Within DFT-r2SCAN, O on N's site next to a vacancy of N in beta-Si3N4 [P63/m] (charge -1, Cs symmetry, atom: the defect's O, with 2 Si as neighbours) is found to have a Si–O–Si valence angle of 130 °.
Within DFT-r2SCAN, the B–O complex (B_Si–O_i) in diamond cubic silicon (charge -1, C1 but nearly Cs symmetry, atom: the defect's O, with 2 Si as neighbours) is found to have a Si–O–Si valence angle of 174 °.
A native O interstitial in alpha-quartz silicon dioxide [P3221, no. 154] (charge -2, C1 symmetry, atom: the defect's O, with 2 Si as neighbours) was studied in DFT-r2SCAN, where its Si–O–Si valence angle equals 98 °.